DFT results

## HfPt2S3Se3 (No. 8), atomically thin sheet, number of layers: 1
r2SCAN+D3(BJ) results
cleavage energy: 0.40 J/m²

## Mg6CoSn2 (No. 189)
DFT-HSE06 results
density of states N(E) averaged over approximately E_F ± 0.4 eV: 0.310 states/eV per atom

## La3B2N4 (No. 71)
DFT-r2SCAN results
a-axis length: 3.632 Å
lattice constant b: 6.420 Å
c lattice constant: 11.00 Å
theoretical density: 6.401 g/cm³
average nearest-neighbor distance ⟨d_NN⟩: 1.854 Å
shortest interatomic distance: 1.476 Å
experiment: density = 6.42 g/cm³ (orthorhombic, calculated from X-ray cell, X-ray diffraction)

## La2Pt2SbP (No. 156), neutral v_{Sb} defect, 24-atom host supercell, chemical potentials taken from the elemental phases
vdW-DF3-opt1 results
remark: doubtful: it includes the strain energy of another functional's geometry
E_f: 1.98 eV